1. amorphous InGaZnO4 of low density (5.24 g/cm³), O atom (bonded to 2 In and 1 Zn; 3.89 Å from the defect) at interstitial H (charge +1; as a hydroxyl; nearest metals Zn at 2.7 Å, Zn at 2.7 Å, Zn at 2.7 Å, Zn at 3.5 Å and In at 3.8 Å): r2SCAN (remark: not checked against measurements; a learned potential made the glass; without the cell's charged background, about 0.2 eV higher per unit of positive charge; with the core hole its sign may differ) initial-state O 1s binding-energy shift (relative to its element's mean in the defect-free film) -0.55 eV, initial-state O 1s binding-energy shift (relative to the same atom without the defect) 0.05 eV
2. amorphous In-Ga-Zn oxide (In:Ga:Zn = 2:2:1), O atom (bonded to 2 In and 1 Zn; 3.65 Å from the defect) at interstitial H (charge -1; as a hydroxyl; nearest metals Zn at 2.5 Å, In at 2.7 Å, In at 2.8 Å, Ga at 2.9 Å and Zn at 2.9 Å): r2SCAN (remark: not checked against measurements; a learned potential made the glass; it may ionize in a larger cell; metals trap two of the electrons, and in HSE06 such forms are almost never as stable as charge +1; includes a lasting rearrangement of the glass; without the cell's charged background, about 0.2 eV higher per unit of positive charge; with the core hole its sign may differ) initial-state O 1s binding-energy shift (relative to its element's mean in the defect-free film) -0.47 eV, initial-state O 1s binding-energy shift (relative to the same atom without the defect) 0.19 eV
3. amorphous In-Ga-Zn oxide (In:Ga:Zn = 4:2:3), O atom (bonded to 2 In and 2 Zn; 3.29 Å from the defect) at interstitial H (charge +1; as a hydroxyl; nearest metals Zn at 2.4 Å, In at 2.4 Å, In at 2.7 Å, In at 2.8 Å and In at 3.0 Å): r2SCAN (remark: not checked against measurements; a learned potential made the glass; without the cell's charged background, about 0.2 eV higher per unit of positive charge; with the core hole its sign may differ) initial-state O 1s binding-energy shift (relative to its element's mean in the defect-free film) -0.23 eV, initial-state O 1s binding-energy shift (relative to the same atom without the defect) 0.10 eV
4. amorphous In-Ga-Zn oxide (In:Ga:Zn = 1:1:2), O atom (bonded to 4 Zn; 3.38 Å from the defect) at an O vacancy holding two H (charge +2; as one H on metal and a hydroxyl; the missing O was bonded to 2 In and 2 Zn; nearest metals Zn at 1.8 Å, In at 2.1 Å, In at 2.4 Å, Zn at 3.0 Å and Ga at 3.4 Å): r2SCAN (remark: not checked against measurements; a learned potential made the glass; without the cell's charged background, about 0.2 eV higher per unit of positive charge; with the core hole its sign may differ) initial-state O 1s binding-energy shift (relative to its element's mean in the defect-free film) 0.00 eV, initial-state O 1s binding-energy shift (relative to the same atom without the defect) 0.18 eV